We ran MACE-MPA-0 (machine-learned potential) on BaIrNiZn intermetallic in R3m, rhombohedral and found that its G_Hill is 22.97 GPa, its Hill-averaged Young's modulus is 62.12 GPa, its elastic stiffness constant C11 is 169.2 GPa, its elastic stiffness constant C12 is 77.72 GPa, its elastic stiffness constant C13 is 23.36 GPa and its elastic stiffness constant C33 is 93.21 GPa.
We ran MACE-MPA-0 (machine-learned potential) on VSnO4 (vanadium tin oxide) in I4_1md, tetragonal and found that its G_Hill is 87.58 GPa, its Hill-averaged Young's modulus is 231.3 GPa, its Γ-point frequency of the computational cell's topmost phonon branch is 717.8 cm^-1, its isotropic Poisson ratio (VRH) is 0.321, its polycrystalline longitudinal elastic wave velocity vl is 7.649 km/s and its transverse wave speed cT in a polycrystalline solid is 3.931 km/s.
We ran MACE-MPA-0 (machine-learned potential) on La4Cu2O (lanthanum copper oxide) in I4/mmm, tetragonal and found that its G_Hill is 22.63 GPa, its Hill-averaged Young's modulus is 59.77 GPa, its elastic stiffness constant C11 is 91.66 GPa, its elastic stiffness constant C12 is 38.99 GPa, its elastic stiffness constant C13 is 41.14 GPa and its elastic stiffness constant C33 is 75.21 GPa.
When SnGeSi6 in P-42m is calculated with DFT-PBEsol, the G_Hill is 50.66 GPa, the Hill-averaged Young's modulus is 125.7 GPa, the elastic stiffness constant C11 is 132.0 GPa, the elastic stiffness constant C12 is 55.95 GPa, the elastic stiffness constant C13 is 55.22 GPa and the elastic stiffness constant C33 is 131.1 GPa.
We ran SOGGA on YSc2InN4 (yttrium scandium indium nitride) in P4/mmm, tetragonal and found that its G_Hill is 131.6 GPa, its Hill-averaged Young's modulus is 321.1 GPa, its elastic stiffness constant C11 is 362.1 GPa, its elastic stiffness constant C12 is 105.1 GPa and its elastic stiffness constant C13 is 107.1 GPa.
We ran SevenNet-0 (machine-learned potential) on MnPd5 intermetallic in P-62m, hexagonal (remark: not the ground state) and found that its G_Hill is 33.69 GPa, its Hill-averaged Young's modulus is 93.72 GPa, its elastic stiffness constant C11 is 195.8 GPa, its elastic stiffness constant C12 is 133.7 GPa, its elastic stiffness constant C13 is 102.5 GPa and its elastic stiffness constant C33 is 222.0 GPa.
When ZnCdAl2Br8 in P1 is calculated with SevenNet-l3i5+D3(BJ) (machine-learned potential), the G_Hill is 5.52 GPa, the Hill-averaged Young's modulus is 13.55 GPa and the isotropic Poisson ratio (VRH) is 0.227.
We ran PET-OMAD-S (machine-learned potential) on BaLaCd2Zn2 in P-3m1 and found that its G_Hill is 17.67 GPa, its Hill-averaged Young's modulus is 45.92 GPa, its elastic stiffness constant C11 is 82.51 GPa, its elastic stiffness constant C12 is 32.33 GPa, its elastic stiffness constant C13 is 19.63 GPa and its elastic stiffness constant C33 is 49.97 GPa.
We ran EAM (force field) on Ti2Pt3 intermetallic in C2/m, monoclinic and found that its G_Hill is 39.28 GPa, its Hill-averaged Young's modulus is 110.3 GPa, its isotropic Poisson ratio (VRH) is 0.404, its polycrystalline longitudinal elastic wave velocity vl is 4.128 km/s, its transverse wave speed cT in a polycrystalline solid is 1.656 km/s and its ΘD (elastic) is 222.6 K.
When Sc2OS2 in Cmc21 is calculated with MACE-MPA-0+D3(BJ) (machine-learned potential), the G_Hill is 49.69 GPa, the Hill-averaged Young's modulus is 129.5 GPa, the isotropic Poisson ratio (VRH) is 0.303, the polycrystalline longitudinal elastic wave velocity vl is 7.055 km/s, the transverse wave speed cT in a polycrystalline solid is 3.752 km/s and the ΘD (elastic) is 495.4 K.
When La3Tl2Zn in P-3m1 is calculated with PET-OMat-S (machine-learned potential), the G_Hill is 11.72 GPa, the Hill-averaged Young's modulus is 32.20 GPa, the Γ-point frequency of the computational cell's topmost phonon branch is 106.4 cm^-1, the alloy formation enthalpy from the Pm-3m parent compounds LaTl and LaZn is 21.71 meV per atom, the isotropic Poisson ratio (VRH) is 0.373 and the polycrystalline longitudinal elastic wave velocity vl is 2.672 km/s.
When Sc3Au2Pt in P4/mmm is calculated with SevenNet-0 (machine-learned potential), the G_Hill is 12.46 GPa, the Hill-averaged Young's modulus is 36.00 GPa, the elastic stiffness constant C11 is 111.5 GPa, the elastic stiffness constant C12 is 104.5 GPa, the elastic stiffness constant C13 is 103.3 GPa and the elastic stiffness constant C33 is 122.0 GPa.
We ran DFT-PBEsol on CaZn3SeTeS2 in Pmm2 and found that its G_Hill is 14.96 GPa, its Hill-averaged Young's modulus is 41.22 GPa, its isotropic Poisson ratio (VRH) is 0.378, its polycrystalline longitudinal elastic wave velocity vl is 4.220 km/s and its transverse wave speed cT in a polycrystalline solid is 1.869 km/s.
We ran PET-MAD-S 1.6 (machine-learned potential) on VNO in P21/c and found that its G_Hill is 96.19 GPa, its Hill-averaged Young's modulus is 252.6 GPa, its isotropic Poisson ratio (VRH) is 0.313, its polycrystalline longitudinal elastic wave velocity vl is 8.437 km/s, its transverse wave speed cT in a polycrystalline solid is 4.400 km/s and its ΘD (elastic) is 704.2 K.
When Zr2NiSn intermetallic in P2_1/m, monoclinic is calculated with MACE-MPA-0 (machine-learned potential), the G_Hill is 35.06 GPa, the Hill-averaged Young's modulus is 95.49 GPa, the isotropic Poisson ratio (VRH) is 0.362, the polycrystalline longitudinal elastic wave velocity vl is 4.670 km/s, the transverse wave speed cT in a polycrystalline solid is 2.173 km/s and the ΘD (elastic) is 267.9 K.
We ran PET-OMAD-S (machine-learned potential) on TiNiAl2 intermetallic in Cmcm, orthorhombic and found that its G_Hill is 63.73 GPa, its Hill-averaged Young's modulus is 164.0 GPa, its isotropic Poisson ratio (VRH) is 0.287, its polycrystalline longitudinal elastic wave velocity vl is 6.747 km/s, its transverse wave speed cT in a polycrystalline solid is 3.690 km/s and its ΘD (elastic) is 505.4 K.
We ran PET-OMat-S (machine-learned potential) on ScTiPt2 intermetallic in P4/mmm, tetragonal (remark: doubtful: the cell is unstable against strain in DFT) and found that its G_Hill is 31.43 GPa, its Hill-averaged Young's modulus is 87.83 GPa, its elastic stiffness constant C11 is 157.5 GPa, its elastic stiffness constant C12 is 133.3 GPa, its elastic stiffness constant C13 is 129.0 GPa and its elastic stiffness constant C33 is 184.8 GPa.
We ran MACE-MPA-0 (machine-learned potential) on Ca2SiGeO6 in Fm-3m, cubic and found that its G_Hill is 137.9 GPa, its Hill-averaged Young's modulus is 329.0 GPa, its Γ-point frequency of the computational cell's topmost phonon branch is 861.7 cm^-1, its isotropic Poisson ratio (VRH) is 0.193, its polycrystalline longitudinal elastic wave velocity vl is 8.901 km/s and its transverse wave speed cT in a polycrystalline solid is 5.489 km/s.
When ZnCu7 intermetallic in Fm-3m, cubic is calculated with PET-OMat-S (machine-learned potential), the G_Hill is 44.11 GPa, the Hill-averaged Young's modulus is 119.3 GPa, the elastic stiffness constant C11 is 163.9 GPa, the elastic stiffness constant C12 is 119.9 GPa, the elastic stiffness constant C44 is 70.07 GPa and the isotropic Poisson ratio (VRH) is 0.352.
When LuMoN3 in Cmcm is calculated with PET-OMAD-S (machine-learned potential), the G_Hill is 54.28 GPa, the Hill-averaged Young's modulus is 144.4 GPa, the isotropic Poisson ratio (VRH) is 0.330, the polycrystalline longitudinal elastic wave velocity vl is 5.127 km/s, the transverse wave speed cT in a polycrystalline solid is 2.580 km/s and the ΘD (elastic) is 368.8 K.
We ran DFT-PBEsol on LuSbO4 in C2/c, monoclinic and found that its G_Hill is 81.37 GPa, its Hill-averaged Young's modulus is 208.8 GPa, its Γ-point frequency of the computational cell's topmost phonon branch is 718.3 cm^-1, its isotropic Poisson ratio (VRH) is 0.283, its polycrystalline longitudinal elastic wave velocity vl is 5.667 km/s and its transverse wave speed cT in a polycrystalline solid is 3.116 km/s.
When BaFeSO6 in P312, trigonal is calculated with DFT-PBEsol, the G_Hill is 55.15 GPa, the Hill-averaged Young's modulus is 144.2 GPa, the elastic stiffness constant C11 is 256.0 GPa, the elastic stiffness constant C12 is 109.2 GPa, the elastic stiffness constant C13 is 62.37 GPa and the elastic stiffness constant C33 is 176.6 GPa.
We ran PET-OMat-S (machine-learned potential) on Ba2LuPO6 in Fm-3m, cubic and found that its G_Hill is 96.73 GPa, its Hill-averaged Young's modulus is 240.3 GPa, its elastic stiffness constant C11 is 259.1 GPa, its elastic stiffness constant C12 is 103.2 GPa, its elastic stiffness constant C44 is 111.8 GPa and its isotropic Poisson ratio (VRH) is 0.242.
We ran MACE-MPA-0 (machine-learned potential) on Na2CdBr4 (sodium cadmium bromide) in Cmmm, orthorhombic and found that its G_Hill is 7.90 GPa, its Hill-averaged Young's modulus is 19.94 GPa, its isotropic Poisson ratio (VRH) is 0.261, its polycrystalline longitudinal elastic wave velocity vl is 2.581 km/s, its transverse wave speed cT in a polycrystalline solid is 1.468 km/s and its ΘD (elastic) is 154.8 K.